Computed values

crystal	system	functional	remark	κL (⊥ c, 300 K) [W m⁻¹ K⁻¹]	c-axis lattice thermal conductivity κL at room temperature [W m⁻¹ K⁻¹]
4H-SiC	fluorine substituting for carbon (F_C), 4H structure, F displaced from the hexagonal carbon site on relaxation, defect charge -1, 1×10²⁰ defects per cm³, excluding scattering by free carriers	r²SCAN + T-matrix and Boltzmann transport	this method missed its lab check on dopants that give free carriers; the defect's scattering is probably a little low	173	150